compound & symmetry & system & theory & result \\
\hline
FeRbS$_{2}$ & #71 & - & r2SCAN+rVV10 & electron effective mass for density of states calculations 9.08 m_e; m*$_{e}$ along the lightest axis 2.85 m_e; m*$_{e}$ along the heaviest axis 48.12 m_e; energy separation to the next conduction band at the CBM 0.13 eV; hole DOS mass 2.64 m_e; hole effective mass in the lightest direction 0.69 m_e \\
Sn$_{2}$MoNb$_{4}$Hf & #115 & - & PBEsol with the coupling to phonons & electronic specific heat coefficient γ 83.70 mJ/(mol K²) \\
KGe$_{3}$TaO$_{9}$ & #188 & gap: HSE06, wavelength: 589, thickness: 500 & r2SCAN+rVV10 with independent particles and HSE06's gap, at long wavelengths & long-wavelength refractive index (IPA) 1.71; long-wavelength birefringence in the independent-particle approximation 0.030 \\
Pt$_{4}$LaBaGe$_{4}$ & #6 & - & r²SCAN & E$_{form}$ -0.92 eV per atom \\